First-principles data

r²SCAN shifted to the HSE06 gap run on triclinic Hf₇SiO₁₆ (space group #1) finished: direct absorption onset at α = 1 μm⁻¹ = 6.17 eV, calculated absorption threshold measured from the band-gap energy = 0.07 eV, direct absorption onset at α = 10 μm⁻¹ = 6.70 eV, absorption coefficient at 589 nm from direct transitions = 0.00 per μm, ideal solar conversion efficiency of a 0.5 micron thick PV cell without phonon-assisted absorption = 0.0 %
r2SCAN run on orthorhombic ordered Cu₃Ga₀.₅Al₀.₅ (space group #25) finished: reflectance (λ = 450 nm) = 33 %, reflectance (λ = 550 nm) = 68 %, reflectance (λ = 633 nm) = 85 %, reflectance (λ = 650 nm) = 86 %
r²SCAN+rVV10 run on C3H3NO2S2 (space group P21/c) finished: 2p-projected electron count per N site in the occupied bands = 1.9, normalized first moment of the occupied N 2p projected density of states about the VBM = -7.77 eV, 3p-projected electron count per S site in the occupied bands = 3.7, normalized first moment of the occupied S 3p projected density of states about the VBM = -3.15 eV
r2SCAN run on TeSe2 (space group R-3m) finished: non-SOC r2SCAN band gap = 0.21 eV
r2SCAN run on VNiRhGa (space group I-4m2) finished: mean V Bader volume = 9.6 Å³, mean Ni Bader volume = 12.3 Å³, mean Rh Bader volume = 17.0 Å³, mean Ga Bader volume = 12.2 Å³
r2SCAN run on orthorhombic TmMnGe (space group #62) finished: bulk modulus = 87 GPa
HSE06 run on α-Tl₂TeO₃ finished: calculated minimum direct band gap = 2.48 eV, calculated electronic band gap Eg with SOC included = 2.39 eV, calculated direct gap Eg,dir with spin-orbit coupling included = 2.39 eV
r2SCAN run on tetragonal Pd₉Pt₂Sb (space group #123) finished: magnitude of the spin contribution to the palladium magnetic moment in the presence of SOC = 0.03 μB, magnitude of the spin contribution to the platinum magnetic moment in the presence of SOC = 0.07 μB
HSE06 run on monoclinic V₂Te₉ (space group #15) finished: calculated minimum direct band gap = 0.92 eV, calculated electronic band gap Eg with SOC included = 0.78 eV
r²SCAN+rVV10 run on monoclinic Cs₂PaI₄Br₂ (space group #12) finished: formation energy from the elements = -1.65 eV/atom
r²SCAN+rVV10 run on K2Ag2ThS4 (space group C2/m) finished: formation energy from the elements = -1.37 eV/atom
r2SCAN run on hexagonal InTa₃S₆ (space group #193) finished: calculated VBM–CBM gap = 0.00 eV
r2SCAN run on Sc6RhO12 (space group R-3) finished: rigidity modulus = 68.1 GPa, Young's modulus E = 181 GPa, Poisson ratio (ν) = 0.33, volumetric mass density = 4.39 g/cm^3, bulk modulus B = 174 GPa, AU = 1.1
r²SCAN+rVV10 run on orthorhombic In₃Se (space group #44) finished: Im ε_inter at ħω = 0.5 eV = 17, Im ε_inter at ħω = 0.75 eV = 29, Im ε_inter at ħω = 1 eV = 27, Im ε_inter at ħω = 1.25 eV = 21, Im ε_inter at ħω = 1.5 eV = 19, Im ε_inter at ħω = 2 eV = 23
r2SCAN run on Sc2Au17 (space group R-3m) finished: 3d-projected local density of states at the Fermi level per eV per scandium atom = 1.25, 5d-projected local density of states at the Fermi level per eV per gold atom = 0.094
r2SCAN run on tetragonal Ta₄Nb₄Mo (space group #139) (remark: metallic, and in good metals electrons carry most of the heat) finished: B/G = 3.97, longitudinal sound velocity vL = 4.61 km/s, vt = 2.00 km/s, mean sound speed = 2.26 km/s, TD = 258 K, minimum lattice thermal conductivity = 0.71 W/mK
r²SCAN+U+rVV10 run on orthorhombic Tl₃WBr₈ (space group #36) finished: average QTAIM charge of Tl = 0.75 e, average QTAIM charge of W = 1.85 e, average QTAIM charge of Br = -0.51 e
r²SCAN shifted to the HSE06 gap run on trigonal TlBiCr₂O₈ (space group #147) finished: direct absorption onset at α = 1 μm⁻¹ = 3.26 eV, calculated absorption threshold measured from the band-gap energy = 0.20 eV, direct absorption onset at α = 10 μm⁻¹ = 3.35 eV, absorption coefficient at 589 nm from direct transitions = 0.00 per μm, ideal solar conversion efficiency of a 0.5 micron thick PV cell without phonon-assisted absorption = 2.3 %
r2SCAN run on NaNp2S3 (space group Immm) finished: magnetization = 0.72 T, Fermi-level spin polarization = 49 %
r²SCAN+rVV10 run on triclinic C₃₈H₁₈O₁₂S₂ (space group #2) finished: formation energy from the elements = -0.24 eV/atom
r2SCAN run on tetragonal Sr₂MnPt₃Ge₄ (space group #115) finished: magnetization = 0.21 T, Fermi-level spin polarization = 6 %
r2SCAN run on triclinic DyCoSn₂ (space group #2) finished: total magnetic moment μ_tot excluding 4f electrons = 0.00 μB per formula unit
r²SCAN+U+rVV10 run on BaCu2MnBr8 (space group C2/m) finished: μ_Cu = -0.45 μB, μ_Mn = 4.39 μB
r²SCAN+rVV10 run on hexagonal Nb₃VTe₈ (space group #187) finished: magnitude of the spin contribution to the niobium magnetic moment in the presence of SOC = 0.52 μB, magnitude of the spin contribution to the vanadium magnetic moment in the presence of SOC = 1.39 μB, net spin moment μS from a spin-orbit calculation = 3.35 μB per formula unit
r2SCAN run on tetragonal NbFe₂Ni (space group #123) finished: Im ε_inter at ħω = 3 eV = 29, Im ε_inter at ħω = 5 eV = 9.6
r²SCAN+rVV10 run on rhombohedral Rb₃K₂CuSb₂ (space group #166) finished: 5s-projected electron count per Sb site in the occupied bands = 1.7, normalized first moment of the occupied Sb 5s projected density of states about the VBM = -7.96 eV, 5p-projected electron count per Sb site in the occupied bands = 4.7, normalized first moment of the occupied Sb 5p projected density of states about the VBM = -0.94 eV
r2SCAN run on Sr2HfSnO6 (space group P21/c) finished: C44 = 96.9 GPa, C55 = 91.6 GPa, C66 = 91.6 GPa, C15 = -0.2 GPa, C25 = 0.3 GPa, C35 = 0.1 GPa
r2SCAN run on cubic Ca₃Tl (space group #225) finished: reflectance (λ = 450 nm) = 65 %, reflectance (λ = 550 nm) = 64 %, reflectance (λ = 633 nm) = 68 %, reflectance (λ = 650 nm) = 67 %
r²SCAN+U run on Mg2MnNbO6 (space group P1) finished: me* (DOS) = 9.3 mₑ, Nc at 300 K = 7.1e+20 cm^-3, separation between the lowest conduction band and the next one of the same spin = 1.36 eV, effective hole mass = 4.2 mₑ, hole DOS mass mdh = 4.7 mₑ, effective density of states for holes at T = 300 K = 2.6e+20 cm^-3
r2SCAN run on orthorhombic NiSnTe (space group #31) finished: electronic density of states N(EF) with SO coupling = 0.39 per eV per atom
r2SCAN run on Ti2NbIr (space group P42/mmc) finished: density of states at the Fermi energy = 0.72 per eV per atom
r2SCAN run on orthorhombic LiNpSb₂O₈ (space group #65) finished: dNN(Sb–O) = 1.98 Å, dNN(Np–O) = 2.06 Å, dNN(Li–O) = 2.11 Å